Computed values

Q: What does DFT-HSE06 give for Al(IO3)3 in No. 173?
A: The theoretical direct gap Eg^dir is 4.97 eV and the theoretical band-gap energy (incl. SOC) is 4.79 eV.